| formula | symmetry | experimental value | theory | remark | formation energy from the elements [eV per atom] |
|---|---|---|---|---|---|
| Ge3Sn5 | P-43m | - | r2SCAN | - | 0.04 |
| Al4NbRu5 | P4/mmm | - | PET-MAD-S 1.6 (machine-learned potential) | - | -0.68 |
| Cd5Se4Te | R-3m | - | PBEsol | - | -0.43 |
| As4GeHg2Si | I-4 | - | PBEsol+D3 | - | 0.01 |
| YInO3 | Pnma | - | optB86b-vdW | doubtful: it includes the strain energy of another functional's geometry | -2.76 |
| Be4NaSb3 | R-3m | - | r2SCAN | - | 0.07 |
| CMgTi2 | R3m | - | r2SCAN | - | -0.57 |
| TiMoN2 | Amm2 | - | r2SCAN | - | -1.22 |
| Cd4Hg2SSe4Te | Cm | - | PET-OMat-S (machine-learned potential) | - | -0.44 |
| 3R-tungsten diselenide | R3m | WSe2 (P63/mmc): formation enthalpy = -185.5 kJ/mol (powder, 298.15 K, fluorine combustion calorimetry) | HSE06+D3(BJ) | doubtful: it includes the strain energy of another functional's geometry | -0.61 |
| Se6SnTiZr | R3 | - | r2SCAN | doubtful: it includes the strain energy of another functional's geometry | -1.04 |
| Y3Ge2 | R-3m | - | BEEF-vdW | - | -0.48 |
| SrCuAgGeS3Se | P1 | - | WC | doubtful: it includes the strain energy of another functional's geometry | -0.75 |
| HfNi6Ti | Cmmm | - | SevenNet-0 (machine-learned potential) | - | -0.48 |
| InAl6P7 | Imm2 | - | PBEsol | - | -0.52 |
| TaPd2 | I4/mmm | - | RPA@r2SCAN | - | -0.49 |
| Au2Ca4P4PdPt | Imm2 | - | r2SCAN-L | - | -1.01 |
| PRhTi | P-62m | - | LDA | doubtful: it includes the strain energy of another functional's geometry | -1.22 |
| C5Si2VW2 | P3m1 | - | HSE06 | - | 0.27 |
| BaGaSr2 | P4mm | - | PBEsol | - | -0.20 |
| Mg2GeSiN4 | I-4 | - | r2SCAN+D3(BJ)-ATM | - | -1.07 |
| CMo3N3Nb | P3m1 | - | PBEsol | - | -0.68 |
| MgNTi3 | Pm-3m | - | r2SCAN+SOC | - | -0.79 |
| MgPd5Se | P4/mmm | - | vdW-DF-cx | doubtful: it includes the strain energy of another functional's geometry | -0.34 |